ordered MgSe0.4Te0.6 (space group I-4m2) was studied in optB88-vdW, where its calculated band gap equals 2.17 eV.

Within PBEsol, Ta2BP (space group P63/mmc) is found to have a bulk modulus of 236 GPa.

Mg3In2O6 (space group R3m) was studied in PBEsol+D3 (remark: doubtful), where its hole mass (harmonic mean over directions) equals 2.529 m_e.

Within LDA, Sr2Al3Ge (space group R-3m) (same cell size and shape as Sr2Al3Sn) is found to have a density of states within about 0.2 eV of the Fermi level of 0.470 states/eV per atom.

tetradymite-type Hf2PTe2 was studied in r2SCAN+D3(BJ)-ATM, where its energy of formation equals -1.18 eV per atom.

Within PET-OMat-S (machine-learned potential), TaPtAl (space group F-43m) is found to have a volume of 18.6 Å³ per atom.

Within HSE06, Nb3Ni (space group Pm-3n) is found to have a density of states within about 0.2 eV of the Fermi level of 0.811 states/eV per atom, a shear modulus (Hill average) of 87.82 GPa, a Young's modulus (Hill average) of 229.3 GPa, an elastic constant C11 of 381.7 GPa, an elastic constant C12 of 103.9 GPa and an elastic constant C44 of 64.05 GPa.

Within HSE06, AgPbSeI (space group R3m) is found to have a calculated smallest direct gap of 2.165 eV.

AlBP2 (space group P3m1) (at 1.5 gigapascals) was studied in r2SCAN, where its lowest optical phonon at the zone centre (negative if imaginary) equals 136.1 cm⁻¹, its mean lattice thermal conductivity at 300 K equals 64.52 W/(m K), its lattice thermal conductivity across the c axis at 300 K equals 65.92 W/(m K), its lattice thermal conductivity along the c axis at 300 K equals 61.72 W/(m K) and its mean lattice thermal conductivity at 300 K with a single isotope of each element equals 65.49 W/(m K).

Within PBEsol, Y2Ru2Zn (space group Immm) (+1.2% shear strain between [010] and [100]) is found to have a density of states within about 0.2 eV of the Fermi level of 0.847 states/eV per atom, an energy relative to the unstrained cell of 0.381 meV/atom and a shear stress of 0.535 GPa.

Au3Si (space group Pmm2) was studied in HISS, where its calculated band gap equals 0.00 eV.

Within PET-OMAD-S (machine-learned potential), Mg3Pt2Au (space group P4/mmm) (under biaxial strain of -1.5% in the (110) plane) is found to have a volume of 15.7 Å³ per atom.

LiScIrP (space group F-43m) was studied in PBEsol, where its bulk modulus equals 146 GPa.

TiAl3Co4 (space group Im-3m) was studied in PBEsol, where its energy of formation equals -0.60 eV per atom.

Zr3Nb3Ir2 (space group Pmm2) was studied in PBEsol (remark: without LO-TO splitting), where its top optical phonon equals 282 cm⁻¹.

LaZnSi (space group P63/mmc) was studied in HSE12s, where its density of states within about 0.2 eV of the Fermi level equals 0.574 states/eV per atom, its shear modulus (Hill average) equals 62.06 GPa, its Young's modulus (Hill average) equals 147.5 GPa, its elastic constant C11 equals 178.4 GPa, its elastic constant C12 equals 39.27 GPa and its elastic constant C13 equals 41.14 GPa.

Cd2Fe3Si (space group R-3m) was studied in SevenNet-0 (machine-learned potential), where its volume equals 14.5 Å³ per atom.

In experiments on VO2 (phase not stated), the optical gap is 0.6 eV (threshold of d-d transitions, semiconducting phase, optical absorption). VO2 (vanadium dioxide) (space group P63mc) was studied in PBEsol+DMFT, where its calculated band gap equals 0.00 eV.

Ta2W2Ag (space group I4/mmm) (same cell size and shape as Ta2W2Ru) was studied in optB86b-vdW, where its density of states within about 0.2 eV of the Fermi level equals 0.788 states/eV per atom.

Te4As3PI4 (space group P3m1) was studied in rVV10, where its energy of formation equals -0.26 eV per atom.

Within rSCAN, Cd3BiClI2 (space group Pm) (remark: doubtful: it includes the strain energy of another functional's geometry) is found to have an energy of formation of -0.61 eV per atom.

Within r2SCAN, Rb6OTe2 (space group Fm-3m) is found to have a volume of 37.9 Å³ per atom.

Within PET-OMAD-S (machine-learned potential), TaW2 (space group Cmcm) (remark: without LO-TO splitting) is found to have a top optical phonon of 206 cm⁻¹.

BeHgS2 (space group I-42d) was studied in PBEsol, where its lowest optical phonon at the zone centre (negative if imaginary) equals 44.66 cm⁻¹, its mean electronic relative permittivity equals 7.481 and its long-wavelength refractive index (mean over directions) equals 2.735.

MnAl2 (space group P4/mmm) was studied in r2SCAN, where its volume equals 16.3 Å³ per atom.

Within PBEsol, Rb2Ag2ThO4 (space group C2/m) is found to have a static permittivity of 10.5.

Sn4HfS4Se6 (space group P3m1) was studied in rVV10, where its bulk modulus equals 35 GPa.

Within PBEsol, Ba3SrNb2O9 (space group P-3m1) (+3% strain applied along the [11-20] axis) is found to have a calculated smallest direct gap of 2.998 eV.

Within MGGAC, TiRuAl2 (space group F-43m) is found to have a hole mass (harmonic mean over directions) of 0.592 m_e.

Within PBEsol, BaHfSb2O8 (space group P-3m1) is found to have a bulk modulus of 62 GPa.

KCaIrH6 (space group F-43m) was studied in DSH, where its calculated smallest direct gap equals 6.371 eV.

Within PET-OMAD-S (machine-learned potential), SrRh2GeAs (space group Fmm2) is found to have a highest zone-centre vibration of the computed cell of 243.9 cm⁻¹.